Calculations on Au$_{2}$Pt$_{2}$Sr$_{5}$ (space group Cmce) with DFT (r2SCAN) yield a Pt–Pt nearest-neighbor distance of 2.81 Å, a Sr–Pt nearest-neighbor distance of 3.19 Å and a Sr–Au nearest-neighbor distance of 3.22 Å.
With r²SCAN+rVV10, we obtain for Cd$_{2}$RaSb$_{2}$ (space group P$\bar{3}$m1) a Cd–Sb nearest-neighbor distance of 2.90 Å and a Ra–Sb nearest-neighbor distance of 3.58 Å.
With DFT (r2SCAN), we obtain for DyCoH6 (space group R-3m) a Co–H nearest-neighbor distance of 1.50 Å and a Dy–H nearest-neighbor distance of 2.36 Å.
Calculations on Ba3Bi2MnO9 (space group P-3m1) with r²SCAN+U yield a Mn–O nearest-neighbor distance of 1.99 Å, a Bi–O nearest-neighbor distance of 2.15 Å and a Ba–O nearest-neighbor distance of 2.94 Å.
Calculations on AlMoHf$_{6}$ (space group I4/mmm) with DFT (r2SCAN) yield a Hf–Al nearest-neighbor distance of 2.88 Å, a Hf–Mo nearest-neighbor distance of 2.88 Å and a Hf–Hf nearest-neighbor distance of 3.13 Å.
With DFT (r2SCAN), we obtain for SnIrHo (space group P$\bar{6}$2m) an Ir–Sn nearest-neighbor distance of 2.75 Å and a Ho–Ir nearest-neighbor distance of 2.98 Å.
Calculations on BiPd$_{7}$P$_{2}$ (space group I4/mmm) with DFT (r2SCAN) yield a Pd–P nearest-neighbor distance of 2.38 Å and a Pd–Bi nearest-neighbor distance of 2.84 Å.
Calculations on Pt$_{3}$Pd$_{2}$Ni$_{4}$ (space group C2/m) with DFT (r2SCAN) yield a Ni–Pd nearest-neighbor distance of 2.56 Å and a Ni–Pt nearest-neighbor distance of 2.59 Å.
Calculations on Ru$_{10}$Nb$_{3}$Hf$_{3}$B$_{4}$ (space group Amm2) with DFT (r2SCAN) yield a Ru–B nearest-neighbor distance of 2.20 Å, a Nb–Ru nearest-neighbor distance of 2.64 Å, a Nb–B nearest-neighbor distance of 2.68 Å and a Hf–B nearest-neighbor distance of 2.70 Å.
With DFT (r2SCAN), we obtain for AuIrB (space group Fddd) an Ir–B nearest-neighbor distance of 2.15 Å and an Au–B nearest-neighbor distance of 2.39 Å.
With r²SCAN+rVV10, we obtain for Tc$_{3}$Se$_{4}$I (space group P2$_{1}$/c) a Tc–Se nearest-neighbor distance of 2.48 Å and a Tc–I nearest-neighbor distance of 2.79 Å.
Calculations on Y$_{2}$K$_{5}$Si$_{4}$O$_{13}$F (space group P2$_{1}$/m) with DFT (r2SCAN) yield a Si–O nearest-neighbor distance of 1.60 Å, an Y–O nearest-neighbor distance of 2.17 Å, an Y–F nearest-neighbor distance of 2.44 Å, a K–F nearest-neighbor distance of 2.65 Å and a K–O nearest-neighbor distance of 2.73 Å.